Calculated properties

compound, symmetry, method, remark, net magnetic moment μ [μB/atom]
FeCo3PtAl3, R-3m, r²SCAN, -, 0.75
Sr3CoPtO5, C2/c, r2SCAN+U, -, 0.00
Zn3WN4, Pmn21, r²SCAN, -, 0.00
UCo2BeSi, P4/nmm, r²SCAN, the magnetic order is undecided, 0.08
YCoPH, P4/nmm, r²SCAN, the magnetic order is undecided, 0.14
Pb2PtTeO6, R3, r2SCAN+rVV10, -, 0.00
KFe3GeO7, P3, r²SCAN, -, 0.42
Na2Cu7S8, R-3m, r²SCAN, -, 0.00
double perovskite LiLa2MoO6, -, r2SCAN+U, -, 0.10
CuMn2F6, Cmmm, r2SCAN+U, -, 1.00
CsCoO2, C2/c, r2SCAN+U, -, 0.00
TlCu(SO4)(OH), P21/m, r2SCAN+rVV10, -, 0.00
Mg2Ru4IrSi3, R-3m, r²SCAN, -, 0.00
C40 NbSi2, P6222, GGA-PBE, -, 0.00
Ca2TiRuO6, P21/c, r²SCAN, -, 0.20
KInSe2, I-42d, HSEsol, -, 0.00
Bi3SbO7, P-1, r²SCAN, -, 0.00
NbTe2, P2/m, r2SCAN+rVV10, -, 0.00
Ca2Cu4Si3P, P4mm, r²SCAN, -, 0.00
Rb3CuO3, Cmcm, r²SCAN, the magnetic order is undecided, 0.00
Mg3NiO4, Pm-3m, HSE06+D3, -, 0.00
OsO2F, C2221, r²SCAN, -, 0.00
Ti2TaCo6Ge3, Immm, r²SCAN, -, 0.58
SrCrO2, Amm2, r²SCAN, -, 0.00
In2ZrF6, P42/m, GGA-PBE, -, 0.00
Ce3ZrO8, P4/mmm, r²SCAN, -, 0.00
ScTaOs2, P4/mmm, r²SCAN, -, 0.00
KTbSe2, R-3m, GGA-PBE, 4f moments left out, 0.00
Sr3Mn2ZnP4, P3m1, r2SCAN+rVV10, -, 0.00
La2FeO5, P21/m, r2SCAN+U, the magnetic order is undecided, 0.50
Ba2BiI, R-3m, HSE, -, 0.00
FeOsO4, Pnc2, r2SCAN+U, -, 0.00